Calculated properties

| compound | space group | theory | result |
|---|---|---|---|
| La7Ac2In3N3 | Cmmm | DFT (PBE) | heat of formation -0.82 eV per atom |
| ZnCuF3 | R-3c | r2SCAN meta-GGA | magnetic moment per atom 0.00 μB/atom |